Computed values

- LaIrAuAl5 (Imm2): r2SCAN reflectance (450 nm) 56 %, reflectance (550 nm) 57 %, reflectance (633 nm) 56 %, reflectance (650 nm) 56 %